According to DD-PBE0, interstitial hydrogen in low-density amorphous InGaZnO4 (5.24 g/cm³) (mean of the values at the individual sites) (remark: a learned potential made the glass; not checked against measurements) has a (+1/-1) transition level below the conduction band minimum (only hydride configurations counted for charge -1) of -0.24 eV.